First-principles data

1. Au<sub>3</sub>Ga<sub>4</sub>Sr(111) (space group P4/mmm, #123): DFT (r2SCAN) surface energy per unit area 0.8 J/m²
2. fluorophenol(011) (space group P2<sub>1</sub>, #4): r²SCAN+rVV10 surface energy per unit area 0.1 J/m²
3. SZr<sub>3</sub>(141) (space group P4<sub>2</sub>/n, #86): DFT (r2SCAN) surface energy per unit area 1.6 J/m²
4. aluminum tetraoxycarbide(021) (space group Cmc2<sub>1</sub>, #36): r²SCAN+rVV10 (remark: may be polar) surface energy per unit area 2.0 J/m²
5. HfS<sub>4</sub>Sr<sub>2</sub>(001) (space group Pbca, #61): r²SCAN+rVV10 surface energy per unit area 0.6 J/m²
6. In<sub>3</sub>N<sub>4</sub>Y(11-1) (space group Cm, #8): DFT (r2SCAN) surface energy per unit area 1.3 J/m²
7. silicon(111): DFT (r2SCAN) surface energy per unit area 1.8 J/m²; vs measured: surface energy = 1.24 J/m² ((111) face, at low temperature)
8. AlFeH<sub>6</sub>Li(20-25) (space group R3, #146), non-spin-polarized: DFT (r2SCAN) (remark: may be polar) surface energy per unit area 0.4 J/m²
9. B<sub>4</sub>Ca<sub>2</sub>Rh<sub>5</sub>(021) (space group Fmmm, #69): DFT (r2SCAN) surface energy per unit area 1.9 J/m²
10. germanium ditelluride(130) (space group Ibam, #72): r²SCAN+rVV10 surface energy per unit area 0.2 J/m²
11. Ca4ZnO5 (space group I4), (130) surface: DFT (r2SCAN) surface energy per unit area 0.7 J/m²
12. Fe7Ni5 (space group Cmmm), (041) surface: DFT (r2SCAN) surface energy per unit area 2.5 J/m²
13. PdTi<sub>4</sub>Zn(001) (space group P4/mmm, #123): DFT (r2SCAN) surface energy per unit area 1.9 J/m²
14. Li2B2S5 (space group Cmcm), (011) surface: r²SCAN+rVV10 surface energy per unit area 0.2 J/m²
15. La<sub>3</sub>NSi(100) (space group Pnma, #62): DFT (r2SCAN) surface energy per unit area 0.7 J/m²
16. Sc3RuSi3 (space group Pnma), (103) surface: DFT (r2SCAN) surface energy per unit area 1.7 J/m²